First-principles data

formula	space group	system	method	result
Ca-Cu-Ag compound CaCuAg	P2_1/c	-	r2SCAN	single-crystal elastic constant C46 2.5 GPa
Y2In5Ge	Pmmm	-	r2SCAN	nearest-neighbour bond length d(Y–Ge) 3.07 Å; In–In nearest-neighbor distance 3.13 Å; nearest-neighbour bond length d(Y–In) 3.18 Å
CuHPO3·2H2O	P212121	-	r2SCAN	E_form -1.23 eV per atom
chromium vanadium telluride (CrV2Te6)	C2/m	-	HSE06	calculated E_gap 0.00 eV
LaPd4Se2	P42/mnm	-	r2SCAN	E_form -0.83 eV per atom
Mg-In-Sn compound Mg8In5Sn	I-4	-	r2SCAN	spectral width of the hyperbolic regime 0.00 eV; mean imaginary part of the interband dielectric function from 800 to 2500 nm 90
Al16B6O37Si2	C2/m	-	r2SCAN	B/G ratio 1.74; longitudinal elastic wave velocity (v_l) 9.87 km s⁻¹; transverse speed of sound 5.63 km s⁻¹; average sound velocity 6.26 km s⁻¹; Debye characteristic temperature 860 K; minimal lattice thermal conductivity (k_min) 2.5 W m-1 K-1
NaMoCl6	P42/m	-	r²SCAN+U+rVV10	n(Mo 4d) per atom summed over filled states 4.4; n(Cl 3p) per atom summed over filled states 5.3; normalized first moment of the occupied Cl 3p projected density of states about the VBM -1.95 eV
copper palladium selenide (Cu3Pd3Se8)	R-3m	-	r2SCAN	interband ε_2 at 0.5 eV 35; interband ε_2 at 0.75 eV 29; interband ε_2 at 1 eV 23; interband ε_2 at 1.25 eV 24; interband ε_2 at 1.5 eV 25; interband ε_2 at 2 eV 20
Mg2Ir2Sn	C2/c	-	r2SCAN	V/N 18.8 A^3/atom
Br6Ca3Cl2Na2	R-3m	-	r²SCAN+rVV10	rigidity modulus 7.1 GPa; modulus of elasticity 18.9 GPa; ν 0.33; mass density 2.89 g/cc; hydrostatic bulk modulus 18.6 GPa; A^U 1.4
manganese palladium telluride (Mn2PdTe4)	C2/m	-	r2SCAN	single-crystal elastic constant C46 0.7 GPa
cesium beryllium molybdenum fluoride (CsBe2MoF8)	R-3	-	r²SCAN+U	zz component of the Cs electric-field-gradient tensor in its principal axis system 9.70 ×10²¹ V/m²; asymmetry parameter η of the Cs EFG tensor 0.00; modulus of the cesium nuclear quadrupole coupling e²Qq/h 0.804 MHz; highest nuclear quadrupole resonance frequency of cesium 0.172 MHz; zz component of the Be electric-field-gradient tensor in its principal axis system -0.40 ×10²¹ V/m²; asymmetry parameter η of the Be EFG tensor 0.00
ordered Ba0.5Ca0.5B6	Fm-3m	-	r2SCAN	V/N 10.6 A^3/atom
Bi(N3)3 (bismuth triazide)	P-1	-	r²SCAN shifted to the HSE06 gap + spin-orbit coupling	calculated excess of the optical onset over the energy gap 0.23 eV; photon energy at which the direct absorption coefficient reaches 10 μm⁻¹ 3.23 eV; absorption coefficient at 589 nm from direct transitions 0.00 per μm; limiting efficiency of a 0.5-micrometre-thick solar cell based on the direct absorption spectrum 8.2 %
potassium nickel selenide (K2Ni3Se4)	Fmmm	-	r2SCAN	E_form -0.74 eV per atom
C2Cr3Ge	P6_3/mmc	-	r2SCAN	unscreened free-carrier plasma energy ħω_p 3.51 eV; minimum unscreened plasma energy over polarizations 2.70 eV; position of the lowest plasmon resonance 12.67 eV; solar-weighted absorptance of an optically thick sample 45 %; light transmittance τ_v of a 10 nm layer 25 %; spectral width of the hyperbolic regime 0.00 eV
sodium calcium cerium bromide (Na2CaCeBr8)	P2/m	-	r²SCAN+rVV10	n(Ce 5d) per atom summed over filled states 2.0; n(Ce 4f) per atom summed over filled states 1.0; normalized first moment of the occupied Ce 4f projected density of states about the VBM -1.38 eV; n(Br 4p) per atom summed over filled states 5.5; normalized first moment of the occupied Br 4p projected density of states about the VBM -1.54 eV
Ba-Zn-In-Ga compound Ba2Zn4In3Ga	P-4m2	-	r2SCAN	mean Bader charge on barium atoms 1.22 e; mean Bader charge on zinc atoms -0.29 e; mean Bader charge on indium atoms -0.32 e; mean Bader charge on gallium atoms -0.33 e
titanium gold carbide (Ti3AuC)	Pm-3m	197Au Mössbauer resonance	r2SCAN	electric quadrupole splitting at the gold nucleus 0.00 mm/s
sodium scandium plutonium chloride (NaScPuCl6)	P-31c	-	HSE06	calculated E_gap 1.01 eV
B2TeZr5	I4/mcm	-	r2SCAN	n(Te 5p) per atom summed over filled states 4.1; centroid of the occupied Te 5p PDOS (E_F = 0) -4.98 eV
AgO8ScTe2	Cmmm	-	r2SCAN	E_form -1.42 eV per atom
double perovskite Ba2IrLuO6	-	-	r2SCAN	logarithmic volume derivative of the magnetic moment 0.06; hydrostatic bulk modulus 158 GPa
cerium iridium boride (Ce2Ir5B4)	Fmmm	-	r2SCAN	magnetization M 0.19 μ_B/atom
CsAsOF4	P21/c	-	r2SCAN	B/G ratio 2.15; longitudinal elastic wave velocity (v_l) 2.68 km s⁻¹; transverse speed of sound 1.44 km s⁻¹; average sound velocity 1.60 km s⁻¹; Debye characteristic temperature 186 K; minimal lattice thermal conductivity (k_min) 0.47 W m-1 K-1
rubidium copper magnesium sulfide (RbCuMgS2)	Cmme	-	r²SCAN + spin-orbit coupling	spin splitting of the valence band 0.00 meV; α (VB spin splitting) 0.00 eV Å; conduction-electron spin splitting 0.00 meV; SOC-induced spin-splitting parameter α (conduction band) 0.00 eV Å
LaO2SbSe	Cmcm	-	r²SCAN shifted to the HSE06 gap	refractive index along the a axis at 589 nm 2.86; index of refraction along b at a wavelength of 589 nm 2.67; n_c(589 nm) 2.83
La-Mg-Cu compound La5Mg4Cu	P4/mmm	-	r2SCAN	magnetisation μ_0M 0.013 T; P(E_F) -5 %
LaAlH6	R-3m	-	r2SCAN	bulk elastic modulus 69 GPa
yttrium gallium selenide (YGaSe2)	R-3m	-	r²SCAN+rVV10	ab-plane effective electron mass 0.43 m₀; effective mass of electrons along the crystallographic c axis 1.5 m₀
GeO3Rb2	P2_1/c	-	r2SCAN	mean Bader charge on rubidium atoms 0.86 e; mean Bader charge on germanium atoms 2.38 e; mean Bader charge on oxygen atoms -1.36 e